First-principles data

Q: What does HSE06 + spin-orbit coupling give for electrons in famatinite Cu3SbS4 [I-42m]?
A: The maximum PF/τ at 300 K is 6.1 ×10¹⁰ W/(m K² s), the maximum PF/τ at 600 K is 16 ×10¹⁰ W/(m K² s) and the maximum PF/τ at 900 K is 27 ×10¹⁰ W/(m K² s).

Q: What does DFT-r2SCAN give for gadolinium yttrium vanadium oxide (GdYV2O8) [I-4m2, #119]?
A: The one-dimensional r.m.s. amplitude of vibration of gadolinium atoms at 298 K is 0.069 angstrom, the one-dimensional r.m.s. amplitude of vibration of yttrium atoms at 298 K is 0.071 angstrom, the one-dimensional r.m.s. amplitude of vibration of vanadium atoms at 298 K is 0.068 angstrom and the one-dimensional r.m.s. amplitude of vibration of oxygen atoms at 298 K is 0.097 angstrom.

Task: estimate the r2SCAN+U result for Bi2FeSbO8 [Cmmm, #65] (remark: has imaginary modes; may be too low, without LO-TO splitting).
Answer: max. phonon frequency 672 cm^-1

Task: estimate the DFT-r2SCAN result for CuRuTeO6 [C2/c] (at 300 K).
Answer: third-order anharmonic force in classically sampled thermal configurations as a percent of the harmonic force 15, percent of heat-carrying phonon scattering due to four-phonon processes 11 and wave-like tunneling share of κ_L in percent 6

Task: estimate the PBEsol + spin-orbit coupling result for full-Heusler MgPd2Sb.
Answer: resistivity temperature coefficient α at 300 K 0.34 % per K, electrical resistivity at 77 K 6.4 uOhm cm, resistivity of a 8 nm nanowire along the most favorable of the three axes at 300 K 44 uOhm cm, 300 K current-weighted mean free path of conduction electrons 4.8 nm, Drude lifetime τ_D at T = 300 K 5.5 fs and κ_el at 300 K from the Wiedemann–Franz relation 26 W/m·K

Q: What does DFT-r2SCAN give for Sr2P2TeO9 [P-1, #2]?
A: The mean onsite force constant of the strontium atoms is 97 N/m, the mean onsite force constant of the phosphorus atoms is 1008 N/m, the mean onsite force constant of the tellurium atoms is 389 N/m and the mean onsite force constant of the oxygen atoms is 310 N/m.

Task: estimate the DFT-r2SCAN result for orthorhombic neptunium.
Answer: phonon energy ħω below which 50% of the resistivity ρ(77 K) arises 12 meV

Task: estimate the PBEsol+U result for Sr2Cu3O4Cl2 [I4/mmm, #139].
Answer: ε_∞ 4.93, ionic contribution to the dielectric constant 5.68, n 2.22, n_max − n_min 0.570, reflectivity below the band gap 0.143 and optical polarizability 25.0 Å³ per formula unit

Task: estimate the r2SCAN+rVV10 result for mitrofanovite Pt3Te4 [R-3m, #166].
Answer: mean onsite force constant of the platinum atoms 198 N/m and mean onsite force constant of the tellurium atoms 137 N/m

Task: estimate the DFT-r2SCAN result for L21 Fe2NbAl (for T = 300 K).
Answer: third-order anharmonic force in classically sampled thermal configurations as a percent of the harmonic force 9, percent of heat-carrying phonon scattering due to four-phonon processes 5 and wave-like tunneling share of κ_L in percent 0.00

Q: What does DFT-r2SCAN give for intermetallic Pd2Sn [Pnma, #62]?
A: The electron-phonon resistivity at 300 K is 19.0 uOhm cm.

Task: estimate the DFT-r2SCAN result for InPSe3S [P1].
Answer: Fröhlich binding energy for holes 27 meV and electron Fröhlich polaron binding energy 30 meV

Task: estimate the DFT-HSE06 result for yttrium gold fluoride (Y2Au5F21) [P2/c, #13].
Answer: ε_∞ 2.51, n 1.58, n_max − n_min 0.069, reflectivity below the band gap 0.051 and optical polarizability 33.9 Å³ per formula unit

Task: estimate the r2SCAN+rVV10 result for Ba3LaInSe6 [R-3c].
Answer: average vibrational frequency of the barium atoms 82 cm^-1, average vibrational frequency of the lanthanum atoms 110 cm^-1, average vibrational frequency of the indium atoms 113 cm^-1 and average vibrational frequency of the selenium atoms 122 cm^-1

Q: What does DFT-r2SCAN give for ordered Cu3Ta0.5Nb0.5Se4 [F-43m, #216] (remark: signs depend on the cell's orientation)?
A: The e14 component of the piezoelectric stress tensor is 0.11 C/m².

Q: What does HSE06 + spin-orbit coupling give for SrGeSe2 [Pmc21, #26]?
A: The intrinsic carrier concentration at 600 K is 9e+14 per cm³ and the intrinsic carrier concentration at 900 K is 6.5e+16 per cm³.

Q: What does HSE06 + spin-orbit coupling give for holes in low-temperature monoclinic BaBiO3 [P21/c]?
A: The thermopower at 600 K for a doping level of 1e+18 cm⁻³ is 558 μV K⁻¹, the thermopower at 600 K for a doping level of 1e+19 cm⁻³ is 492 μV K⁻¹, the thermopower at 600 K for a doping level of 1e+20 cm⁻³ is 295 μV K⁻¹ and the thermopower at 600 K for a doping level of 1e+21 cm⁻³ is 103 μV K⁻¹.

Q: What does DFT-r2SCAN give for HfH2S [R3m] (at 600 K)?
A: The median MFP of heat-carrying phonons is 36 nm, the κ-weighted median phonon speed is 3.0 km s⁻¹ and the median heat-carrier lifetime is 10 ps.

Task: estimate the DFT-r2SCAN result for FeAsP [Pmn21, #31] (for T = 300 K).
Answer: third-order anharmonic force in classically sampled thermal configurations as a percent of the harmonic force 11, percent of heat-carrying phonon scattering due to four-phonon processes 4 and wave-like tunneling share of κ_L in percent 0.00

Q: What does r2SCAN+rVV10 give for rubidium platinum arsenide (Rb2PtAs2) [Cmcm, #63]?
A: The root-mean-square displacement of arsenic atoms along a at 298 K is 0.136 angstrom, the rms displacement of As along the b axis at 298 K is 0.143 angstrom and the rms thermal displacement of As atoms parallel to c at 298 K is 0.134 angstrom.

Q: What does r2SCAN + spin-orbit coupling give for electrons in Cu2MgSiSeS3 [Cm]?
A: The thermopower at 600 K for a doping level of 1e+18 cm⁻³ is -419 μV K⁻¹, the thermopower at 600 K for a doping level of 1e+19 cm⁻³ is -230 μV K⁻¹, the thermopower at 600 K for a doping level of 1e+20 cm⁻³ is -106 μV K⁻¹ and the thermopower at 600 K for a doping level of 1e+21 cm⁻³ is -101 μV K⁻¹.

Q: What does DFT-r2SCAN give for intermetallic V4Al23 [P63/mmc, #194] (for T = 600 K)?
A: The median MFP of heat-carrying phonons is 15 nm, the κ-weighted median phonon speed is 4.2 km s⁻¹ and the median heat-carrier lifetime is 2.5 ps.

Task: estimate the DFT-r2SCAN result for intermetallic DyCd2 [P6/mmm, #191].
Answer: electron-phonon resistivity at 300 K 29.0 uOhm cm

Q: What does HSE06 + spin-orbit coupling give for negative charge carriers (e⁻) in cesium lithium titanium oxide (Cs2Li2TiO4) [P-1, #2]?
A: The thermopower at 600 K for a doping level of 1e+18 cm⁻³ is -515 μV K⁻¹, the thermopower at 600 K for a doping level of 1e+19 cm⁻³ is -319 μV K⁻¹, the thermopower at 600 K for a doping level of 1e+20 cm⁻³ is -142 μV K⁻¹ and the thermopower at 600 K for a doping level of 1e+21 cm⁻³ is -34 μV K⁻¹.